First-principles data

| crystal | symmetry | case | functional | remark | result |
|---|---|---|---|---|---|
| Ag2Cu7Al3 | Imm2 | neutral Ag-on-Al antisite (next to 2 Ag and 10 Cu), 36-atom cell | GGA-PBEsol | - | DOS within ~0.4 eV of EF 0.296 states/eV per atom |
| Zr3TaS8 | R-3m | - | rVV10 | without LO-TO splitting | top zone-centre optical mode 332 cm^-1 |
| hP12-tungsten diboride | P6₃/mmc | - | LDA | - | DOS within ~0.4 eV of EF 0.263 states/eV per atom |
| Ca2In8Ga | Cmmm | Sn substituting for In (site 3 of 3), 1 in 24 | r²SCAN+D3(BJ)-ATM | - | energy of substitution 0.18 eV |
| MoRh2Al | P4/mmm | (110) surface, 9.9 Å film | HSE | - | DOS within ~0.2 eV of EF 0.508 states/eV per atom |
| ordered Mg₀.₅Zn₀.₅S | P4̄m2 | In_Mg, 1 out of 8 | r²SCAN+D3(BJ)-ATM | - | net spin magnetisation per cell 0.926 μB; highest spin moment of any atom 0.235 μB |
| Hf2CSb | R-3m | (11-20) surface, 5.1 Å film | GGA-PBEsol | - | surface energy σ 2.05 J/m² |
| Pb₂GeBr₆ | P3̄1m | - | rev-vdW-DF2 | - | computed bandgap 2.13 eV |
| Sn₂Te₂Se | R3̄m | two-dimensional structure, thickness 1 layer | r²SCAN+rVV10 | - | enthalpy of formation -0.24 eV/atom |
| LaFeCuAl5 | C2 | - | GGA-PBEsol | - | lattice parameter along the a axis 8.153 Å; lattice parameter b 9.641 Å; length of lattice vector c 3.975 Å; volumetric mass density 4.787 g/cm³; mean nearest-neighbour (NN) spacing 2.475 Å; average distance d_avg from Fe to the 7 nearest atoms 2.434 Å |
| Ti2Se3 | R-3c | (10-11) surface, 7.8 Å film | GGA-PBEsol | - | surface energy σ 1.04 J/m² |
| Hg₂NbF₆ | P3̄1m | - | GGA-PBEsol | - | computed bandgap 0.00 eV |